DFT results

* orthorhombic La2OSeS (space group Pmn2_1): vdW-DF-cx (remark: doubtful: it includes the strain energy of another functional's geometry) mixing energy relative to La2OS2 and La2OSe2 in the Pnma structure -5.044 meV per atom